Computed values

* PbAsO3 (Fm-3m): DFT (PBE) computed smallest valence-to-conduction band gap at the same k-point 1.053 eV
* ZnAg (R-3m): r2SCAN+rVV10 computed electronic band gap 0.0 eV [lab value: ZnAg (phase not stated): band gap = 0 eV (metallic, no gap)]
* MoCr2N3 (P-62c): r2SCAN meta-GGA (remark: doubtful: it includes the strain energy of another functional's geometry) E_f -0.5 eV per atom
* InB2N2Sb (P3m1), pressurized to 6 GPa: DFT-LDA mean density of states in a window of roughly ±0.2 eV centred on EF 0.126 states/eV per atom